Simulation summary

bcc Mo(100) with 8.2 H atoms per nm², deposited at random and annealed, mean of 2 samples, 159 Å² surface cell / DFT-r2SCAN (remark: the bare face reconstructs in this cell) / average interfacial Mo-H bond length (added atoms to substrate) 1.90 Å